{"formula": "MgGaAlO4", "sg": "Cm", "case": "Pb substituting for Al (6-fold site), 1 in 8", "xc": "PBEsol+U", "net μ_spin per cell [μB]": 0.926, "largest local spin magnetic moment μ_spin [μB]": 0.240}
{"formula": "ordered AgCl0.75Br0.25", "sg": "I-42m", "case": "S_{Cl} (site 2 of 2), substituted fraction x = 1/12", "xc": "r²SCAN+D3(BJ)-ATM", "remark": "doubtful", "net μ_spin per cell [μB]": 0.333, "largest local spin magnetic moment μ_spin [μB]": 0.099}
{"formula": "ordered Cd0.5Zn0.5S0.8Te0.2", "sg": "P1", "case": "Tl_{Cd} (site 5 of 5), substituted fraction x = 1/10", "xc": "r²SCAN", "remark": "doubtful", "net μ_spin per cell [μB]": 0.333, "largest local spin magnetic moment μ_spin [μB]": 0.068}
{"formula": "wolframite-type GaO4Ta", "sg": "P2/c", "case": "Lu_{Ta}, substituted fraction x = 1/8", "xc": "AM05", "net μ_spin per cell [μB]": 2, "largest local spin magnetic moment μ_spin [μB]": 0.500}